crystal	system	theory	remark	qB(reacting O, TS) from Bader charge analysis [e]	qB(reacting H, TS) from Bader charge analysis [e]	qB(reacting C, TS) from Bader charge analysis [e]
monoclinic HfO₂(-111) hydroxylated to 2.3 OH/nm² at terminal sites and 2.3 OH/nm² at bridging sites	reaction Ru(tmm)(CO)3 → RuC7H6O3* (in which the surface's O-H bond parts; Ru(tmm)(CO)3 = tricarbonyl(trimethylenemethane)ruthenium) at a full inhibitor layer of (dimethylamino)trimethylsilane (bound by SiMe3(NMe2) + H* → SiC3H9* + C2H7N; 3.1 per nm²), less one molecule per cell,, 1.31 nm² supercell	r2SCAN+rVV10	the reference layer relaxed to a lower form	-1.21	0.61	1.06